We ran HSE06 on a chromium atom occupying an aluminum lattice site (Cr_Al) in sapphire (Al2O3) (charge +2, spin 1/2, about C1 symmetry, nucleus: O with 1 Cr at 1.78 Å and 3 Al at 1.92 to 2.16 Å, 1.78 Å from the atom with the most spin) and found that its isotropic ¹⁷O hyperfine constant A_iso is 4.11 MHz, its ¹⁷O anisotropic hfi parameter (A∥ − a)/2 is -12.9 MHz, its ¹⁷O quadrupole coupling constant is -3.34 MHz, its quadrupolar asymmetry parameter η_Q is 0.60, its spin density integrated over the atom's Voronoi cell is -0.019 electrons and its net s-electron spin within the atom's projector augmented-wave sphere is -0.001 electrons.
We ran PBEsol on HSE06 geometries on the sulfur-silicon pair (S_O–Si_Hf) in monoclinic HfO2 (charge +1, spin 1/2, on the O site with 4 Hf at a mean 2.20 Å, about C1 symmetry, nucleus: O with 3 Hf at 2.12 to 2.19 Å and 1 S at 2.35 Å, 2.35 Å from the atom with the most spin) (remark: this charge is never the stable one) and found that its isotropic ¹⁷O hyperfine constant A_iso is -58.2 MHz, its ¹⁷O anisotropic hfi parameter (A∥ − a)/2 is -50.7 MHz, its ¹⁷O quadrupole coupling constant is -4.40 MHz and its spin density integrated over the atom's Voronoi cell is 0.322 electrons.
We ran DD-PBE0 on HSE06 geometries on a lithium atom occupying a gallium lattice site (Li_Ga) in β-Ga2O3 (C2/m, No. 12) (charge -1, spin 1/2, on the Ga site with 4 O at a mean 1.84 Å, about Cs symmetry, nucleus: O with 2 Ga at 1.78 to 1.84 Å and 1 Li at 1.83 Å, 2.94 Å from the atom with the most spin, mean of 2 alike) and found that its isotropic ¹⁷O hyperfine constant A_iso is -3.01 MHz, its ¹⁷O anisotropic hfi parameter (A∥ − a)/2 is -3.09 MHz, its ¹⁷O quadrupole coupling constant is -5.83 MHz and its spin density integrated over the atom's Voronoi cell is 0.016 electrons.
We ran r²SCAN on HSE06 geometries on a chromium atom occupying a zirconium lattice site (Cr_Zr) in monoclinic ZrO2 (charge 0, spin 1, about C1 symmetry, nucleus: O with 1 Cr at 2.02 Å and 3 Zr at 2.19 to 2.30 Å, 2.02 Å from the atom with the most spin) (remark: in a test radical the isotropic part was over 25% off the all-electron value) and found that its isotropic ¹⁷O hyperfine constant A_iso is 0.72 MHz and its ¹⁷O anisotropic hfi parameter (A∥ − a)/2 is 2.40 MHz.